{"compound": "Na2HgSnS2Te2", "space_group": "Fmm2, orthorhombic", "method": "PET-MAD-S 1.6 (machine-learned potential)", "average volume per atom [A^3/atom]": 32}
{"compound": "BaCa4Bi2O2", "space_group": "Pmm2, orthorhombic", "method": "SevenNet-0+D3(BJ) (machine-learned potential)", "remark": "without LO-TO splitting", "highest Γ-point phonon frequency [cm⁻¹]": 373}